HSE06 gives lithium metaaluminate (LiAlO2) in I-42d, no. 122 (I-4 configuration) an E − E(I-42d ordering) of 0.000 meV/atom.
PBEsol gives MgZnSe2 in Pmm2, no. 25 (remark: doubtful: it relaxed to a cell whose proportions differ from the given one's by over 8%) an E − E(I-42d ordering) of 5.135 meV/atom.